DFT results

Crystal & Symmetry & Case & Theory & Remark & Surface energy [J/m2] \\
\hline
VAl3O6(10-1) slab & P-1 & - & r2SCAN+U & - & 1.80 \\
Nb4Sc4F27(001) slab & P-1 & a different cut & r2SCAN & perhaps lowered by a distortion & 0.48 \\
AlZrPt2(10-13) slab & P6_3/mmc & - & r2SCAN & - & 1.95 \\
CoVB3(101) slab & Cmcm & spin polarization neglected & r2SCAN & - & 2.65 \\
niobium phosphide(10-10) slab & P6_3/mmc & - & r2SCAN & - & 1.22 \\
beta-tetraphosphorus trisulfide diiodide(130) slab & - & - & r2SCAN+rVV10 & - & 0.18 \\
ZrHf3O8(-111) slab & P1 & - & r2SCAN & - & 1.43 \\
Na3K(11-20) slab & P6_3/mmc & - & r2SCAN & - & 0.17 \\
barium oxide(0001) slab & P6_3/mmc & - & r2SCAN & - & 0.33 \\
BaInAsTe & P21/c & (011) surface & r2SCAN+rVV10 & - & 0.43 \\
Zn8Be8Ge15RuN32(101) slab & P-4 & - & r2SCAN & - & 1.99 \\
SnNbS2 & R-3m & (0001) surface & r2SCAN+rVV10 & - & 0.24 \\
Sn2Ni20GeB6(311) slab & Fm-3m & spin polarization neglected & r2SCAN & - & 2.31 \\
palmierite-type Nb2Ba3O8(01-15) slab & R-3m & - & PBEsol & - & 0.57 \\
YCu2O4 & C2/c & (110) surface & r2SCAN+U+rVV10 & may be polar & 1.81 \\
Hf2TaSi2 & P4/mbm & (111) surface & r2SCAN & - & 2.47 \\